The Zn_N defect in MoN [Pnma] was studied in optB86b-vdW on r2SCAN geometries (remark: not checked against measurements; the perfect host can distort, which makes this less sure), where its solution energy (against bulk Zn and N2) equals 5.26 eV.

iridium interstitial in amorphous GeSe2 (charge -1, Fermi level at mid-gap, mean over cells' lowest sites) was studied in DFT-r2SCAN (remark: not checked against measurements; a learned potential made the glass; the guest binds to a flaw of the glass in some cells), where its solution energy (against bulk Ir) equals -0.50 eV and its solution energy (against a free Ir atom) equals -7.60 eV.

Within RPBE on r2SCAN geometries, the Pd_Nb defect in NbAl3 [I4/mmm] (rich limits set by the pure elements or spontaneous vacancies, ignoring other compounds) (remark: not checked against measurements) is found to have a solution energy (Nb-rich, Pd from bulk Pd) of 0.51 eV and a solution energy (Al-rich, Pd from bulk Pd) of -1.16 eV.

Within RPBE on r2SCAN geometries, the Fe_N defect in TaN [P-62m] (remark: not checked against measurements; may not be converged with the cell's size) is found to have a solution energy (against bulk Fe and N2) of 5.68 eV.

Within optB86b-vdW on r2SCAN geometries, the Sn_i defect in TiC [Fm-3m] (remark: not checked against measurements; it pushes an atom of C off its site) is found to have a solution energy (against bulk Sn) of 9.25 eV.

Within DFT-r2SCAN, Y on Nb's site in NbSi2 [P6222] (rich limits set by the pure elements or spontaneous vacancies, ignoring other compounds) (remark: not checked against measurements) is found to have a solution energy (Nb-rich, Y from bulk Y) of 1.90 eV and a solution energy (Si-rich, Y from bulk Y) of 0.30 eV.

an extra Rh atom in organosilicate glass (SiCOH) with CH2 as a quarter of its bridges (charge +2, Fermi level at mid-gap, mean over cells' lowest sites) was studied in HSE06 on r2SCAN geometries (remark: not checked against measurements; the glass is a bond-switching model), where its solution energy (against a free Rh atom) equals 1.73 eV.

Within DFT-r2SCAN, a vanadium-for-cobalt substitution in CoSi2 [Fm-3m] (remark: not checked against measurements) is found to have a solution energy (against bulk V and bulk Co) of 2.14 eV.